Simulation summary

the surface reaction RhCl(CO)$_{2}$(ads) + H(ads) → Rh(CO)$_{2}$(ads) + HCl(ads) on Rh(211) bearing 11.2 preadsorbed H per nm² (surface cell area 1.07 nm²) was studied in harmonic transition-state theory on RPBE//rev-vdW-DF2 (remark: the barrier may be too low, as DFT didn't follow the whole path; DFT didn't follow the whole path; may be too fast, as any rise to the separated fragments isn't counted), where its log10(k$_{f}$/s⁻¹) at 200 °C, per site at unit coverages equals 5.0, its log10(k$_{f}$/s⁻¹) at 300 °C, per site at unit coverages equals 6.7 and its log10(k$_{f}$/s⁻¹) at 400 °C, per site at unit coverages equals 8.0.

the reaction Ru(EtCp)2* + O* → Ru(EtCp)* + cyclo[C(CH2CH3)(O)CHCHCHCH]* on Ru(10-15) precovered with 5.9 O per nm² (surface cell area 1.69 nm²) was studied in harmonic transition-state theory on RPBE//rev-vdW-DF2 (remark: the layer rearranges into a higher form than its reference, and a lower one may exist; an adsorbate's ring lies on the surface, and has nearly left its metal; an adsorbed state may be short-lived; the search may have missed a lower arrangement of the layer; only an estimate, as no saddle converged; may be too fast, as any rise to the separated fragments isn't counted), where its log10(k$_{f}$/s⁻¹) at 200 °C, per site at unit coverages equals -5.3, its log10(k$_{f}$/s⁻¹) at 300 °C, per site at unit coverages equals -1.9 and its log10(k$_{f}$/s⁻¹) at 400 °C, per site at unit coverages equals 0.6.

Within harmonic transition-state theory on RPBE//rev-vdW-DF2, CH$_{3}$CO(ads) → CH$_{3}$C(ads) + O(ads) on the Ir(100) surface is found to have a log10 k$_{f}$(200 °C) in s⁻¹ of 7.5, a log10 k$_{f}$(300 °C) in s⁻¹ of 8.5, a log10 k$_{f}$(400 °C) in s⁻¹ of 9.2 and a common logarithm of the rate constant of the back reaction in s⁻¹ per site, at 300 °C and unit coverages of 6.1.

Within harmonic transition-state theory on r2SCAN+rVV10//rev-vdW-DF2, the reaction MoH2Cp2* → MoHCp2* + H* on Mo(110) precovered with 1.7 (Cp) per nm² (surface cell area 1.75 nm²) (remark: the same calculation in rev-vdW-DF2 missed its lab check on clean surfaces' barriers; an adsorbate's ring lies on the surface, and has nearly left its metal; may be too fast, as any rise to the separated fragments isn't counted) is found to have a log10 k$_{f}$(200 °C) in s⁻¹ of 11.0, a log10 k$_{f}$(300 °C) in s⁻¹ of 11.4 and a log10 k$_{f}$(400 °C) in s⁻¹ of 11.7.